DFT results

PBEsol predicts that the rhombohedral BaPd2Ge(11-20) surface (R-3m) (d_slab = 13.1 Å) has a WF of 3.24 eV.